Computed values

Formula  Symmetry  Case  Functional  Remark  Result
an adlayer of chd on Ru(10-15)  -  1.69 nm² cell, chd: 1,3-cyclohexadiene  rev-vdW-DF2  at best metastable in rev-vdW-DF2; a forced packing, past saturation  Φ at 4.1 adsorbates per nm² 3.54 eV; mean Bader partial charge summed over each adsorbate, at 4.1 adsorbates per square nanometer -0.41 e
CoAl  Pm-3m  free-standing 0.8 nm thick (110) film, 4 atomic layers, with 8.9 H atoms/nm² adsorbed in an ordered layer on the top face  r²SCAN on rescaled PBEsol geometries  this method missed its lab check on elements' work functions  (Φ$_{top}$ + Φ$_{bottom}$)/2 4.78 eV
RuAl  Pm-3m  free-standing 1.84 nm diameter [100] nanowire, 60 atoms per repeat, as Al30Ru30  DFT-r2SCAN  this method missed its lab check on elements' work functions; magnetic here, unlike the bulk, perhaps spuriously  work function Φ 4.35 eV
RhAl  Pm-3m  free-standing 0.98 nm diameter [110] nanowire, 24 atoms per repeat, as Al12Rh12  PBEsol on rescaled r²SCAN geometries  this method missed its lab check on elements' work functions  work function Φ 4.49 eV
Ir  Fm-3m  unsupported 2.31-nm-thick nanosheet with (100) faces, made, 12 ML thick  DFT-r2SCAN  this method missed its lab check on elements' work functions  work function Φ 5.65 eV
coherently strained Ni on Ag(110)  -  3 ML  r²SCAN+rVV10  two layers have merged into one denser, buckled layer  WF 4.78 eV; shortest bond from the contact layer to a substrate Ag atom 2.58 Å; atoms-in-molecules (AIM) charge per atom of the first layer 0.03 e; layer-resolved Hirshfeld spin moment per atom of the top layer, absolute value 0.89 μ_B; surface d-band center vs. E$_F$, top layer -1.60 eV
adlayer of NH$_2$ on the Si-terminated (111) surface of C54 TiSi$_2$  -  surface cell area 1.36 nm²  rev-vdW-DF2  the surface itself rearranges; may be far too high, as forms that rebuild the surface were set aside  Φ at 11.7 adsorbates per nm² 2.34 eV; mean Bader partial charge summed over each adsorbate, at 11.7 adsorbates per square nanometer -0.77 e; Φ at 13.2 adsorbates per nm² 2.62 eV; mean Bader partial charge summed over each adsorbate, at 13.2 adsorbates per square nanometer -0.77 e; Φ at 15.4 adsorbates per nm² 2.16 eV; mean Bader partial charge summed over each adsorbate, at 15.4 adsorbates per square nanometer -0.80 e
adsorbate layer of CH$_2$CHCH$_2$ on CoSi$_2$(111) with Si termination  -  surface cell area 1.12 nm²  rev-vdW-DF2  the surface itself rearranges; the thin slab's top layer has slid  Φ at 4.5 adsorbates per nm² 3.93 eV; mean Bader partial charge summed over each adsorbate, at 4.5 adsorbates per square nanometer -1.01 e; Φ at 5.4 adsorbates per nm² 3.93 eV; mean Bader partial charge summed over each adsorbate, at 5.4 adsorbates per square nanometer -0.89 e; Φ at 6.3 adsorbates per nm² 4.17 eV; mean Bader partial charge summed over each adsorbate, at 6.3 adsorbates per square nanometer -0.82 e
an adlayer of CH3O on Al/Sc-terminated Al3Sc(111)  -  1.16 nm² cell  rev-vdW-DF2  the surface itself rearranges; at best metastable in rev-vdW-DF2  Φ at 11.2 adsorbates per nm² 2.42 eV; mean Bader partial charge summed over each adsorbate, at 11.2 adsorbates per square nanometer -0.86 e
bare TiN(100)  -  full inhibitor layer of 1-hexyne (bound by BuCCH → C6H9* + ½ H2), 1.78 nm² cell, 5.6 molecules per nm²  r²SCAN+rVV10  its electronic state is in doubt; the full layer is unfavourable at 200 °C and 100 Pa  electron work function 3.55 eV
an adlayer of atomic O on Si-terminated MnP-type RhSi(011) (axes b < a < c)  -  1.58 nm² cell  rev-vdW-DF2  lies above a mixture of thinner and denser layers in rev-vdW-DF2  Φ at 2.5 adsorbates per nm² 5.74 eV; mean Bader partial charge summed over each adsorbate, at 2.5 adsorbates per square nanometer -1.28 e
MoP  P-6m2  free-standing 1.75 nm thick (0001) film, 11 atomic layers, both faces Mo-terminated  DFT-r2SCAN  this method missed its lab check on elements' work functions  work function Φ 4.11 eV
CN-covered Mo(321)  -  surface cell area 1.11 nm²  rev-vdW-DF2  -  Φ at 0.9 adsorbates per nm² 4.54 eV; mean Bader partial charge summed over each adsorbate, at 0.9 adsorbates per square nanometer -1.45 e; Φ at 2.7 adsorbates per nm² 4.72 eV; mean Bader partial charge summed over each adsorbate, at 2.7 adsorbates per square nanometer -1.45 e; Φ at 5.4 adsorbates per nm² 4.91 eV; mean Bader partial charge summed over each adsorbate, at 5.4 adsorbates per square nanometer -1.35 e
P/Pt(111) adlayer system with atomic P  -  surface cell area 1.29 nm²  rev-vdW-DF2  the surface itself rearranges; may be far too high, as forms that rebuild the surface were set aside  Φ at 14.8 adsorbates per nm² 4.71 eV; mean Bader partial charge summed over each adsorbate, at 14.8 adsorbates per square nanometer 0.16 e
adsorbed CHC on the Hf/N-terminated (100) surface of HfN  -  surface cell area 1.03 nm²  rev-vdW-DF2  the program warned about an electronic state  Φ at 1.0 adsorbates per nm² 3.30 eV; mean Bader partial charge summed over each adsorbate, at 1.0 adsorbates per square nanometer -1.06 e; Φ at 7.8 adsorbates per nm² 3.67 eV; mean Bader partial charge summed over each adsorbate, at 7.8 adsorbates per square nanometer -0.66 e
Co  P6$_3$/mmc  unsupported 1.78-nm-thick nanosheet with (0001) faces, made, 9 ML thick  r²SCAN on rescaled PBEsol geometries  this method missed its lab check on elements' work functions  work function Φ 4.94 eV
coherently strained W on Re(0001)  -  2 ML  r²SCAN+rVV10  -  WF 5.36 eV; shortest bond from the contact layer to a substrate Re atom 2.80 Å; atoms-in-molecules (AIM) charge per atom of the first layer 0.21 e; layer-resolved Hirshfeld spin moment per atom of the top layer, absolute value 0.00 μ_B; surface d-band center vs. E$_F$, top layer 0.15 eV
one Ta atom on free-standing monolayer 1H-TaS2 with one Ta vacancy  -  relaxed adsorbed position, 47 atoms per periodic cell of the sheet  rev-vdW-DF2  -  work function of the atom-bearing side 6.11 eV
adlayer of TaCp on Si-terminated TaSi2(10-12)  -  surface cell area 2.04 nm²  rev-vdW-DF2  -  Φ at 0.5 adsorbates per nm² 4.45 eV; mean Bader partial charge summed over each adsorbate, at 0.5 adsorbates per square nanometer 0.74 e; Φ at 1.0 adsorbates per nm² 4.08 eV; mean Bader partial charge summed over each adsorbate, at 1.0 adsorbates per square nanometer 0.71 e; Φ at 1.5 adsorbates per nm² 3.97 eV; mean Bader partial charge summed over each adsorbate, at 1.5 adsorbates per square nanometer 0.64 e
Rh  Fm-3m  unsupported 1.21-nm-thick nanosheet with (110) faces, made, 9 atomic layers thick, top surface covered by an ordered oxygen overlayer at 9.8 atoms nm⁻²  PBEsol on rescaled r²SCAN geometries  this method missed its lab check on elements' work functions  (Φ$_{top}$ + Φ$_{bottom}$)/2 5.90 eV
pseudomorphic Ta on bare θ-TaN(0001), ending in Ta  -  1 monolayer  r²SCAN+rVV10  the slab's magnetism may be an artefact  WF 5.12 eV; shortest bond from the contact layer to a substrate Ta atom 2.80 Å; atoms-in-molecules (AIM) charge per atom of the first layer -0.06 e; layer-resolved Hirshfeld spin moment per atom of the top layer, absolute value 0.00 μ_B; surface d-band center vs. E$_F$, top layer 1.24 eV
coherently strained Ru on Co(0001)  -  3 ML  r²SCAN+rVV10  -  WF 5.33 eV; shortest bond from the contact layer to a substrate Co atom 2.60 Å; atoms-in-molecules (AIM) charge per atom of the first layer -0.07 e; layer-resolved Hirshfeld spin moment per atom of the top layer, absolute value 0.01 μ_B; surface d-band center vs. E$_F$, top layer -1.90 eV
CN(ads) layer on TiSi(210) (Si-term., b < c < a)  -  surface cell area 0.97 nm²  rev-vdW-DF2  -  Φ at 4.1 adsorbates per nm² 6.21 eV; mean Bader partial charge summed over each adsorbate, at 4.1 adsorbates per square nanometer -0.94 e; Φ at 6.2 adsorbates per nm² 6.21 eV; mean Bader partial charge summed over each adsorbate, at 6.2 adsorbates per square nanometer -1.04 e; Φ at 8.2 adsorbates per nm² 6.72 eV; mean Bader partial charge summed over each adsorbate, at 8.2 adsorbates per square nanometer -1.00 e
PF$_3$-covered Ni(111)  -  surface cell area 0.85 nm²  rev-vdW-DF2  -  Φ at 4.7 adsorbates per nm² 5.55 eV; mean Bader partial charge summed over each adsorbate, at 4.7 adsorbates per square nanometer 0.00 e; Φ at 5.9 adsorbates per nm² 5.89 eV; mean Bader partial charge summed over each adsorbate, at 5.9 adsorbates per square nanometer -0.02 e
one Nb atom on free-standing graphene with a 21.8° tilt boundary of pentagons and heptagons  -  where it lands, in a periodic sheet of 96 atoms  r²SCAN+rVV10  -  work function of the atom-bearing side 3.78 eV
adlayer of atomic Al on Al-terminated γ-TiAl(110)  -  surface cell area 1.37 nm²  rev-vdW-DF2  lies above a mixture of thinner and denser layers in rev-vdW-DF2  Φ at 13.1 adsorbates per nm² 4.42 eV; mean Bader partial charge summed over each adsorbate, at 13.1 adsorbates per square nanometer -0.04 e; Φ at 15.3 adsorbates per nm² 4.40 eV; mean Bader partial charge summed over each adsorbate, at 15.3 adsorbates per square nanometer -0.04 e
NiAl  Pm-3m  free-standing 1.07 nm thick (111) film, 13 atomic layers, both faces Al-terminated  PBEsol on rescaled r²SCAN geometries  this method missed its lab check on elements' work functions  work function Φ 4.19 eV
PtSi  Pnma  free-standing wire, 0.45 nm across and running along [100],, 6 atoms per unit cell, composition Pt$_3$Si$_3$  PBEsol on rescaled r²SCAN geometries  this method missed its lab check on elements' work functions; partly reconstructed from the ideal cut; counted from a Fermi level inside its gap  work function Φ 4.61 eV
Cu adatom on free-standing graphene with a tetravacancy (one C and its three nearest neighbours removed)  -  relaxed adsorbed position, 68 atoms per periodic cell of the sheet  r²SCAN+rVV10  -  work function of the atom-bearing side 4.58 eV
pristine Cu(111)  -  inhibitor layer of p-toluidine (bound by toluidine → C7H8N* + ½ H2), 1.48 nm² slab cell, inhibitor loading 0.7 molecules/nm²  r²SCAN+rVV10  -  electron work function 4.18 eV
C$_6$H$_6$ overlayer on tetragonal MoSi$_2$(110) (mixed Mo/Si termination)  -  surface cell area 1.25 nm²  rev-vdW-DF2  -  Φ at 0.8 adsorbates per nm² 4.06 eV; mean Bader partial charge summed over each adsorbate, at 0.8 adsorbates per square nanometer -0.05 e; Φ at 1.6 adsorbates per nm² 3.84 eV; mean Bader partial charge summed over each adsorbate, at 1.6 adsorbates per square nanometer -0.07 e; Φ at 2.4 adsorbates per nm² 3.72 eV; mean Bader partial charge summed over each adsorbate, at 2.4 adsorbates per square nanometer -0.08 e
adlayer of atomic Si on Ru/Si-terminated CsCl-type RuSi(110)  -  surface cell area 0.97 nm²  rev-vdW-DF2  -  Φ at 14.4 adsorbates per nm² 4.31 eV; mean Bader partial charge summed over each adsorbate, at 14.4 adsorbates per square nanometer 0.09 e